Simulation summary

CuMg30AlO32 in P4/mmm
functional: DFT (r2SCAN)
mean electron mass: 0.38 electron masses

MgMnCl6 in C2
functional: r2SCAN+U+rVV10
gap slope with pressure: -95.5 meV/GPa
calculated gap slope with log volume: 1.68 eV
calculated least direct gap slope with log volume: 0.75 eV
log moment slope with log volume: 0.16
hydrostatic bulk modulus: 17.6 GPa

Hf3Zr2In3 in Pmmm
functional: DFT (r2SCAN)
colour CIELAB (L*): 76
colour CIELAB (a*): 1
colour CIELAB (b*): 4
colour CIELAB (C*): 5

KEuAg2Te4 in P4mm, 151Eu Mössbauer spectrum
functional: r2SCAN+rVV10
isomer shift against EuF3 (Eu): -11.1 mm/s
quadrupole coupling (Eu): 3.21 mm/s
field gradient Vzz (Eu): 2.55 ×10²¹ V/m²
field gradient's asymmetry (Eu): 0.00

HfVPt6 in P4/mmm
functional: DFT (r2SCAN)
unscreened plasma energy of free electrons: 3.39 eV
least unscreened plasma energy over polarisations: 3.31 eV
sunlight absorbed by an opaque piece: 42 %
daylight through a 10 nm film: 12 %
width of hyperbolic range: 0.00 eV
mean interband ε2 from 800 to 2500 nm: 31

LaGa2Bi in P4/mmm
functional: r2SCAN+rVV10
mean Bader charge (La): 1.33 e
mean Bader charge (Ga): -0.36 e
mean Bader charge (Bi): -0.62 e

Ca3Ni6P5 in Pmmn
functional: DFT (r2SCAN)
calculated band gap: 0.00 eV

SrNiBi2 in C2/m
functional: r2SCAN+rVV10
interband ε2 (3 eV): 6.3
interband ε2 (5 eV): 8.5

W2Mo in Fmmm
functional: DFT (r2SCAN)
mean Bader basin volume (W): 16.2 Å³
mean Bader basin volume (Mo): 15.1 Å³

CrNi14Zn in P4/mmm
functional: DFT (r2SCAN)
electrons per atom (filled shells, Cr 3d): 5.1
band centre from the Fermi level (filled shells, Cr 3d): -2.63 eV
electrons per atom (filled shells, Ni 3d): 8.8
band centre from the Fermi level (filled shells, Ni 3d): -2.24 eV
electrons per atom (filled shells, Zn 3d): 10
band centre from the Fermi level (filled shells, Zn 3d): -7.36 eV

Ca2MnNb2O8 in C2/c
functional: r2SCAN+U
field gradient Vzz (Ca): 4.07 ×10²¹ V/m²
field gradient's asymmetry (Ca): 0.73
quadrupole coupling size (Ca): 4.01 MHz
highest NQR line (Ca): 0.811 MHz
field gradient Vzz (Mn): -3.22 ×10²¹ V/m²
field gradient's asymmetry (Mn): 0.15

CaTi2Rh3 in P4/mmm
functional: DFT (r2SCAN)
interband ε2 (3 eV): 20
interband ε2 (5 eV): 9.6